DFT results

| formula | system | theory | remark | result |
|---|---|---|---|---|
| conversion of adsorbed CH3CH2OH to adsorbed CH2CH2OH plus adsorbed hydrogen on Ru(0001) covered beforehand by 1.3 COD per nm² | 1.59 nm² cell, cod: 1,5-cyclooctadiene | harmonic transition-state theory on RPBE//rev-vdW-DF2 | the reactant is unbound in this method, so this means little | log10 of the forward rate coefficient in s⁻¹ at 200 °C 3.5; log10 of the forward rate coefficient in s⁻¹ at 300 °C 5.0; log10 of the forward rate coefficient in s⁻¹ at 400 °C 6.0 |
| Al(CH3CH(CH2)CH3)2Cl* → Al(CH3CH(CH2)CH3)2* + Cl* on the Al-terminated Ni2Al3(10-11) surface | - | harmonic transition-state theory on rev-vdW-DF2 | this method missed its lab check on barriers | log10 of the forward rate coefficient in s⁻¹ at 200 °C 9.4; log10 of the forward rate coefficient in s⁻¹ at 300 °C 10.0; log10 of the forward rate coefficient in s⁻¹ at 400 °C 10.4; log10 of the reverse rate constant in s⁻¹ at 300 °C, per site at unit coverages 8.3; reactive sticking coefficient at 300 °C (log10) 0.0 |
| the reaction Hf(HCl)CpNCl2* → HfCpNCl2* + HCl* on Hf/N-terminated HfN(100) | - | harmonic transition-state theory on RPBE//rev-vdW-DF2 | an adsorbate's ring lies on the surface, and has nearly left its metal; freeing the products takes more than this barrier; only an estimate, as no saddle converged; a reactant or product has no intact minimum | log10 of the forward rate coefficient in s⁻¹ at 200 °C 12.5; log10 of the forward rate coefficient in s⁻¹ at 300 °C 12.4; log10 of the forward rate coefficient in s⁻¹ at 400 °C 12.4 |
| the reaction SiHCl3* → SiCl3* + H* on Si-terminated Mo3Si(110) precovered with 5.9 I per nm² | 1.35 nm² cell | harmonic transition-state theory on optB88-vdW//rev-vdW-DF2 | the same calculation in rev-vdW-DF2 missed its lab check on clean surfaces' barriers; the barrier may be too high, as the path starts above the reactants' lowest state; the layer rearranges into a higher form than its reference, and a lower one may exist; may be too fast, as any rise to the separated fragments isn't counted | log10 of the forward rate coefficient in s⁻¹ at 200 °C -6.1; log10 of the forward rate coefficient in s⁻¹ at 300 °C -3.0; log10 of the forward rate coefficient in s⁻¹ at 400 °C -0.8; log10 of the unblocked reaction probability per gas-surface encounter at 300 °C (no blocking by the layer) -15.7 |
| reaction Ni(tmeda)Cl2* → Ni(tmeda)Cl* + Cl* on Ni/Si-terminated NiSi(111) precovered with 3.9 I per nm² | 1.54 nm² cell, tmeda: tetramethylethylenediamine | harmonic transition-state theory on optB88-vdW//rev-vdW-DF2 | the same calculation in rev-vdW-DF2 missed its lab check on clean surfaces' barriers; may be too fast, as any rise to the separated fragments isn't counted | log10 of the forward rate coefficient in s⁻¹ at 200 °C 8.7; log10 of the forward rate coefficient in s⁻¹ at 300 °C 9.4; log10 of the forward rate coefficient in s⁻¹ at 400 °C 9.8 |
| the reaction SiH3Cl* → SiH2Cl* + H* on Si-terminated PtSi(011) (axes b < a < c) precovered with 17.7 Pt per nm² | 1.58 nm² cell | harmonic transition-state theory on r2SCAN+rVV10//rev-vdW-DF2 | the same calculation in rev-vdW-DF2 missed its lab check on clean surfaces' barriers; an adsorbed state may be short-lived; it may split as it lands; the path may rise further; only an estimate, as no saddle converged; further bonds break past the saddle | log10 of the forward rate coefficient in s⁻¹ at 200 °C 13.0; log10 of the forward rate coefficient in s⁻¹ at 300 °C 12.9; log10 of the forward rate coefficient in s⁻¹ at 400 °C 12.8 |
| Rh(acac)2(ad) → Rh(acac)(ad) + acac(ad) on the (100) face of rhodium | acac: acetylacetonate | harmonic transition-state theory on RPBE//rev-vdW-DF2 | DFT didn't follow the whole path | log10 of the forward rate coefficient in s⁻¹ at 200 °C 9.5; log10 of the forward rate coefficient in s⁻¹ at 300 °C 10.3; log10 of the forward rate coefficient in s⁻¹ at 400 °C 10.9; log10 of the reverse rate constant in s⁻¹ at 300 °C, per site at unit coverages 5.7 |
| Ir(acac)* + H* ⟶ Ir* + Hacac* step on Ir(100) | Hacac: acetylacetone (enol), acac: acetylacetonate | harmonic transition-state theory on RPBE//rev-vdW-DF2 | the saddle is only one stage's, and another may be higher; DFT didn't follow the whole path | log10 of the forward rate constant in site⁻¹ s⁻¹ at 200 °C and unit coverages 0.6; log10 of the forward rate constant in site⁻¹ s⁻¹ at 300 °C and unit coverages 3.0; log10 of the forward rate constant in site⁻¹ s⁻¹ at 400 °C and unit coverages 4.6; log10 of the reverse rate constant in s⁻¹ at 300 °C, per site at unit coverages 5.9 |
| cleavage of AlHCl* into AlCl* and H* on Al/Cu-terminated η2-CuAl(001) (setting with b shortest and a longest) | - | harmonic transition-state theory on RPBE//rev-vdW-DF2 | - | log10 of the forward rate coefficient in s⁻¹ at 200 °C 3.2; log10 of the forward rate coefficient in s⁻¹ at 300 °C 4.9; log10 of the forward rate coefficient in s⁻¹ at 400 °C 6.1; log10 of the reverse rate constant in s⁻¹ at 300 °C, per site at unit coverages 8.2 |
| AlH3* + CuI* → AlH3I* + Cu* step on the (101) facet of θ-phase CuAl2 with Al/Cu termination | - | harmonic transition-state theory on r2SCAN+rVV10//rev-vdW-DF2 | the same calculation in rev-vdW-DF2 missed its lab check on barriers; further bonds break past the saddle | log10 of the forward rate constant in site⁻¹ s⁻¹ at 200 °C and unit coverages 10.0; log10 of the forward rate constant in site⁻¹ s⁻¹ at 300 °C and unit coverages 10.4; log10 of the forward rate constant in site⁻¹ s⁻¹ at 400 °C and unit coverages 10.7; log10 of the reverse rate constant in s⁻¹ at 300 °C, per site at unit coverages 11.9 |
| the reaction SiCl4* → SiCl3* + Cl* on Si-terminated tetragonal MoSi2(112) precovered with 3.6 (Cp) per nm² | 1.65 nm² cell | harmonic transition-state theory on RPBE//rev-vdW-DF2 | the barrier may be too high, as the path starts above the reactants' lowest state; the layer rearranges into a higher form than its reference, and a lower one may exist; the search may have missed a lower arrangement of the layer; the saddle is mainly another motion than the bond's breaking; may be too fast, as any rise to the separated fragments isn't counted; the reactant is unbound in this method, so this means little | log10 of the forward rate coefficient in s⁻¹ at 200 °C -33.9; log10 of the forward rate coefficient in s⁻¹ at 300 °C -25.9; log10 of the forward rate coefficient in s⁻¹ at 400 °C -20.3 |
| cyclo[C(CH3)(SiCl2)CHCHCHCH]* splitting into cyclo[C(CH3)(SiCl)CHCHCHCH]* and Cl* on Si-terminated HfSi(210) (lattice axes b < c < a) | - | harmonic transition-state theory on rev-vdW-DF2 | this method missed its lab check on barriers | log10 of the forward rate coefficient in s⁻¹ at 200 °C 13.0; log10 of the forward rate coefficient in s⁻¹ at 300 °C 13.1; log10 of the forward rate coefficient in s⁻¹ at 400 °C 13.1; log10 of the reverse rate constant in s⁻¹ at 300 °C, per site at unit coverages 7.6 |
| decomposition of surface-bound CH3C(CH)O to surface-bound CH3C(C)O and hydrogen adatom on Pt(111) | - | harmonic transition-state theory on r2SCAN+rVV10//rev-vdW-DF2 | the same calculation in rev-vdW-DF2 missed its lab check on barriers | log10 of the forward rate coefficient in s⁻¹ at 200 °C 7.3; log10 of the forward rate coefficient in s⁻¹ at 300 °C 8.5; log10 of the forward rate coefficient in s⁻¹ at 400 °C 9.3; log10 of the reverse rate constant in s⁻¹ at 300 °C, per site at unit coverages 4.4 |
| the reaction Al(N(CH3)2)3Br* → Al(N(CH3)2)2Br* + N(CH3)2* on Al-terminated D023-ZrAl3(110) | - | harmonic transition-state theory on optB88-vdW//rev-vdW-DF2 | the same calculation in rev-vdW-DF2 missed its lab check on barriers | log10 of the forward rate coefficient in s⁻¹ at 200 °C 9.2; log10 of the forward rate coefficient in s⁻¹ at 300 °C 9.8; log10 of the forward rate coefficient in s⁻¹ at 400 °C 10.2; log10 of the reverse rate constant in s⁻¹ at 300 °C, per site at unit coverages -1.1 |
| reaction TiCpCl3* → Ti(cyclo[CCHCHCHCH])Cl3* + H* on Si/Ti-terminated C54-TiSi2(131) (axes a < b < c) | - | harmonic transition-state theory on rev-vdW-DF2 | this method missed its lab check on barriers; the barrier may be too low, as DFT didn't follow the whole path; a much lower path may exist; it probably has a faster way to split | log10 of the forward rate coefficient in s⁻¹ at 200 °C -4.8; log10 of the forward rate coefficient in s⁻¹ at 300 °C -1.8; log10 of the forward rate coefficient in s⁻¹ at 400 °C 0.3; reactive sticking coefficient at 300 °C (log10) 0.0 |
| the reaction C2H6* → 2 CH3* on Al-terminated NiAl(100) | - | harmonic transition-state theory on optB88-vdW//rev-vdW-DF2 | the same calculation in rev-vdW-DF2 missed its lab check on barriers | log10 of the forward rate coefficient in s⁻¹ at 200 °C -8.2; log10 of the forward rate coefficient in s⁻¹ at 300 °C -4.6; log10 of the forward rate coefficient in s⁻¹ at 400 °C -2.0; log10 of the reverse rate constant in s⁻¹ at 300 °C, per site at unit coverages -14.6; reactive sticking coefficient at 300 °C (log10) -16.2 |
| reaction MoCp2Cl2* + B* → MoCp2Cl* + BCl* on Mo(110) | - | harmonic transition-state theory on optB88-vdW//rev-vdW-DF2 | the same calculation in rev-vdW-DF2 missed its lab check on barriers; the barrier may be far too high, as the path may not begin at the reactant's lowest pose | log10 of the forward rate constant in site⁻¹ s⁻¹ at 200 °C and unit coverages -2.8; log10 of the forward rate constant in site⁻¹ s⁻¹ at 300 °C and unit coverages 0.0; log10 of the forward rate constant in site⁻¹ s⁻¹ at 400 °C and unit coverages 2.0 |
| reaction AlCl* → Al* + Cl* on the Al/Ru-terminated RuAl(110) surface | - | harmonic transition-state theory on optB88-vdW//rev-vdW-DF2 | the same calculation in rev-vdW-DF2 missed its lab check on barriers | log10 of the forward rate coefficient in s⁻¹ at 200 °C 5.5; log10 of the forward rate coefficient in s⁻¹ at 300 °C 6.7; log10 of the forward rate coefficient in s⁻¹ at 400 °C 7.5; log10 of the reverse rate constant in s⁻¹ at 300 °C, per site at unit coverages 10.6; reactive sticking coefficient at 300 °C (log10) 0.0 |
| Ta(CH3OH)(CH3O)3(NH2)(ads) → Ta(CH3O)3(NH2)(ads) + CH3OH(ads) on ε-TaN(10-11) (N termination) | - | harmonic transition-state theory on RPBE//rev-vdW-DF2 | - | log10 of the forward rate coefficient in s⁻¹ at 200 °C 10.4; log10 of the forward rate coefficient in s⁻¹ at 300 °C 11.0; log10 of the forward rate coefficient in s⁻¹ at 400 °C 11.4; log10 of the reverse rate constant in s⁻¹ at 300 °C, per site at unit coverages 1.1 |
| the reaction Ti(CH3CH(CH3)O)3(CH3C(CH3)O)* → Ti(CH3CH(CH3)O)3* + CH3C(CH3)O* on Si/Ti-terminated Ti5Si3(0001) | - | harmonic transition-state theory on r2SCAN+rVV10//rev-vdW-DF2 | the same calculation in rev-vdW-DF2 missed its lab check on barriers; run without spin, with rev-vdW-DF2's change with spin added; the program warned about an electronic state | log10 of the forward rate coefficient in s⁻¹ at 200 °C 10.7; log10 of the forward rate coefficient in s⁻¹ at 300 °C 11.3; log10 of the forward rate coefficient in s⁻¹ at 400 °C 11.6; log10 of the reverse rate constant in s⁻¹ at 300 °C, per site at unit coverages -5.4 |
| the reaction H2* → 2 H* on Si-terminated TaSi2(10-12) precovered with 9.2 Cl per nm² | 1.53 nm² cell | harmonic transition-state theory on r2SCAN+rVV10//rev-vdW-DF2 | the same calculation in rev-vdW-DF2 missed its lab check on clean surfaces' barriers; the surface itself rearranges; the layer rearranges into a lower form than its reference; the layer has a lower arrangement that the search missed; counts from the reactant's rearranged layer; the top may be too high, as its layer is in a higher form than the reactant's; may include a further rebuilding of the surface; the layer is metastable; getting through the layer probably has a higher barrier | log10 of the forward rate coefficient in s⁻¹ at 200 °C 6.4; log10 of the forward rate coefficient in s⁻¹ at 300 °C 6.9; log10 of the forward rate coefficient in s⁻¹ at 400 °C 7.2 |
| surface reaction SiClF3_ads → SiF3_ads + Cl_ads on CoSi2(110), Co/Si termination | - | harmonic transition-state theory on optB88-vdW//rev-vdW-DF2 | the same calculation in rev-vdW-DF2 missed its lab check on barriers | log10 of the forward rate coefficient in s⁻¹ at 200 °C 5.9; log10 of the forward rate coefficient in s⁻¹ at 300 °C 7.0; log10 of the forward rate coefficient in s⁻¹ at 400 °C 7.7; log10 of the reverse rate constant in s⁻¹ at 300 °C, per site at unit coverages 1.0; reactive sticking coefficient at 300 °C (log10) -5.8 |
| HI* → H* + I* on Si-terminated NbSi2(10-12) with 5.2 I/nm² preadsorbed | 1.53 nm² cell | harmonic transition-state theory on r2SCAN+rVV10//rev-vdW-DF2 | the same calculation in rev-vdW-DF2 missed its lab check on clean surfaces' barriers; the surface itself rearranges; the saddle is mainly another motion than the bond's breaking | log10 of the forward rate coefficient in s⁻¹ at 200 °C 10.6; log10 of the forward rate coefficient in s⁻¹ at 300 °C 10.9; log10 of the forward rate coefficient in s⁻¹ at 400 °C 11.1; log10 of the reverse rate constant in s⁻¹ at 300 °C, per site at unit coverages 1.1 |
| SiH2I2* → SiHI2* + H* on Co/Si-terminated CoSi(100) with 3.4 preadsorbed CO per nm² | 1.17 nm² cell | harmonic transition-state theory on RPBE//rev-vdW-DF2 | an adsorbed state may be short-lived | log10 of the forward rate coefficient in s⁻¹ at 200 °C 11.2; log10 of the forward rate coefficient in s⁻¹ at 300 °C 11.5; log10 of the forward rate coefficient in s⁻¹ at 400 °C 11.8 |